Calculated properties

We ran RPBE//rev-vdW-DF2 on HCOOH* dissociation to COOH* + H* on C2H5/Ru(10-15) with 5.9 C2H5 species/nm² (1.35 nm² surface supercell) (remark: the layer has a lower arrangement that the search missed; the search may have missed a lower arrangement of the layer; the clean surface's value is doubtful) and found that its ETS(covered) − ETS(clean), both relative to the gas phase is 2.20 eV. When the reaction Ir(EtCp)(cod)* → Ir(cyclo[C(CHCH3)CHCHCHCH])(cod)* + H* on Ir(211) precovered with 1.1 (EtCp) per nm² (1.82 nm² cell, cod: 1,5-cyclooctadiene) is calculated with rev-vdW-DF2 (remark: this method missed its lab check on clean surfaces' barriers; the layer rearranges into a higher form than its reference, and a lower one may exist; the search may have missed a lower arrangement of the layer; the clean surface was searched harder than the layer), the ETS(covered) − ETS(clean), both relative to the gas phase is 0.68 eV. When the reaction MoCp2Cl2* + Si* → MoCp2Cl* + SiCl* on Mo(110) precovered with 11.4 Si per nm² (1.75 nm² surface supercell) is calculated with optB88-vdW//rev-vdW-DF2 (remark: the same calculation in rev-vdW-DF2 missed its lab check on clean surfaces' barriers; the clean surface was searched harder than the layer; it binds differently on the clean surface; the clean surface's cell may differ in width), the ETS(covered) − ETS(clean), both relative to the gas phase is 1.70 eV. When the reaction H2O* + F* → HF* + OH* on Rh(111) precovered with 11.9 F per nm² (1.01 nm² surface supercell) is calculated with rev-vdW-DF2 (remark: this method missed its lab check on clean surfaces' barriers; the barrier may be too low, as DFT didn't follow the whole path; it binds differently on the clean surface), the ETS(covered) − ETS(clean), both relative to the gas phase is 1.06 eV.